Simulation summary

[DFT (PBE)] Zn2CdMgO4 (space group P3m1, trigonal): elastic Debye temperature = 369.9 K
[DFT (PBEsol)] SnGe2SiO8 (space group Pm, monoclinic): elastic Debye temperature = 720.4 K
[DFT (PBEsol)] Cu2AgNi (space group P4mm, tetragonal): elastic Debye temperature = 313.0 K
[DFT (PBE)] Cd4Se3S (space group P-43m): elastic Debye temperature = 185.1 K